Computed values

Task: estimate the rVV10 result for trigonal Ga2 Ge2 Te5 in P-3m1 (at the lattice parameters of Sc2Ge2Te5).
Answer: mean distance to the nearest neighbour 2.901 Å and mean distance from the Ga site to its 6 nearest neighbours 3.008 Å

Task: estimate the DFT (PBE) result for tetragonal Al1 As1 Co2 La2 in P4mm ((001) biaxial strain, ε_∥ = +1.5%, ε_⊥ = 0).
Answer: mean distance to the nearest neighbour 2.647 Å, shortest distance from As to its first shell of neighbours 2.453 Å and longest distance from As to its first shell of neighbours 2.453 Å

Task: estimate the DFT-LDA result for monoclinic ordered NbAs0.25P0.75 in Cm ((001) biaxial strain, ε_∥ = +3%, ε_⊥ = 0).
Answer: mean distance to the nearest neighbour 2.562 Å, shortest distance from P to its first shell of neighbours 2.552 Å and longest distance from P to its first shell of neighbours 2.586 Å

Q: What does DFT (PBE) give for tetragonal Cr1 N1 in I4/mmm (ε = -2.4% along [110], all other strain components zero)?
A: The mean distance to the nearest neighbour is 2.023 Å, the shortest distance from Cr to its first shell of neighbours is 2.023 Å and the longest distance from Cr to its first shell of neighbours is 2.073 Å.